Calculated properties

B2 FeRh (Pm-3m) by PBEsol -> a-axis length 2.963 Å; vs experiment: a = 2.997 Å (CsCl, ferromagnetic phase, above about 350 K)
Ge$_{2}$Bi$_{3}$SbTe$_{8}$ (Pm) by rev-vdW-DF2 -> average layer-to-layer distance 13.76 Å
Al$_{3}$In$_{3}$SbP$_{2}$As$_{3}$ (P31m) by PBE -> ΔE$_{f}$ -0.31 eV atom⁻¹
Hg$_{5}$STe$_{4}$(100) (Imm2), 6.8 Å thick film by PBE+D3 -> E$_{vac}$ − E$_{CBM}$ 3.81 eV
HgCs$_{2}$GeCl$_{6}$ (Amm2), point defect Hg$_{i}^{0}$, supercell size: 30 atoms, reference: pure elements by r2SCAN (remark: doubtful: it includes the strain energy of another functional's geometry) -> formation energy 1.57 eV
InAl$_{2}$ScO$_{6}$ (R3) by PBEsol -> mass density 5.148 g/cm3, mean nearest-neighbour (NN) spacing 1.925 Å, a-axis length 5.110 Å, c 13.25 Å, mean nearest-neighbour (NN) distance of indium for a coordination number of 6 2.193 Å, mean nearest-neighbour (NN) distance of aluminum for a coordination number of 6 1.931 Å
PbSn$_{2}$Si$_{5}$ (Cm), point defect In$_{Pb}$, 1 of 4 replaced by r2SCAN -> electronic density of states near the Fermi level (within about 0.4 eV) 0.124 states/eV per atom
ReBiO4 (Cmcm), neutral C interstitial, 24-atom cell by LDA (remark: doubtful: the average over energy may be far from the value at the Fermi level itself, and can even change the other way) -> electronic density of states near the Fermi level (within about 0.4 eV) 0.154 states/eV per atom
TaHfSe$_{4}$, point defect Cl$_{Se}$ (next to 1 Hf and 2 Ta) in a sheet, 4.17% Cl substitution by PBEsol -> electronic density of states near the Fermi level (within about 0.4 eV) 0.297 states/eV per atom
VSr$_{2}$O$_{4}$, thin (001)-oriented layer, ca. 13 Å thick by LDA -> work function φ 2.13 eV
Ge$_{4}$S$_{2}$TeSe (Pm) by optB86b-vdW -> direction-averaged hole mass m$_{h}$ (harmonic mean) 0.481 m_e
2H-MoTe$_{2}$, freestanding sheet, N = 4 layers by rev-vdW-DF2 -> direction-averaged hole mass m$_{h}$ (harmonic mean) 1.624 m_e
Bi$_{3}$SbSe$_{6}$, point defect V$_{Bi}^{0}$ (site 2 of 3) in a sheet, supercell size: 20 atoms by TPSS (remark: doubtful) -> work function φ 6.10 eV
SnHfO$_{4}$ (Pmn2$_{1}$), point defect Bi$_{Sn}$, 1 of 4 replaced by PBEsol -> theoretical widest band gap in the vicinity of the Fermi level 1.585 eV, theoretical energy of the lowest unoccupied state relative to the highest occupied state 0.000 eV
Pb$_{5}$S$_{4}$Se (R$\bar{3}$m) by PBE (remark: doubtful) -> effective mass of electrons 0.12 m_e
B$_{4}$N$_{3}$P (Cm), point defect O$_{N}$ (site 2 of 3), 1 of 15 replaced by PBE (remark: doubtful: it includes the strain energy of another functional's geometry) -> substitutional energy 0.55 eV
AlGaLa$_{2}$O$_{6}$ (C2/m) by LDA -> a-axis length 9.293 Å, b 5.359 Å, c 5.408 Å
Pb$_{2}$SnSeTe$_{2}$(10$\bar{1}$0) (P$\bar{3}$m1), 15.4 Å thick film by PBEsol -> mean nearest-neighbour (NN) spacing 2.990 Å, extent of the slab's atomic coordinates along the surface normal 14.21 Å, shortest interatomic distance 2.851 Å
InGaS2, sheet by PBE+D4 (remark: doubtful) -> VBM depth below vacuum 6.52 eV
Al$_{2}$Ga$_{2}$AsSb$_{3}$ (R3m), point defect V$_{Sb}^{0}$ (site 3 of 3), supercell size: 32 atoms, reference: pure elements by r2SCAN (remark: doubtful: it includes the strain energy of another functional's geometry) -> formation energy 3.48 eV
LuCu5 (I-4m2), neutral Lu vacancy, under -2% of biaxial strain in the (001) plane, 24-atom cell, Cu-rich by PET-OMat-S (machine-learned potential) -> formation energy 1.97 eV
Sn2CdBeP4 (I-4) by PBE -> direction-averaged hole mass m$_{h}$ (harmonic mean) 0.169 m_e, modulus of rigidity (Hill average) 37.67 GPa, VRH Young's modulus 94.69 GPa, highest phonon frequency at q = 0 for the cell used in the calculation 512.9 cm⁻¹, E$_{mix}$ (ref. CdSnP$_{2}$ and BeSnP$_{2}$, both I$\bar{4}$2d) 25.75 meV per atom, Hill-averaged Poisson ratio 0.257
ZrGeO4 (I41/a) by PBEsol -> ⟨ε$_{∞}$⟩ 4.943, static refractive index n(0) averaged over directions 2.223, Δn (n$_{e}$ − n$_{o}$) -0.061
Zn4S3Te (P3m1), (11-20) surface, 9.8 Å film by r2SCAN -> E$_{vac}$ − E$_{CBM}$ 3.29 eV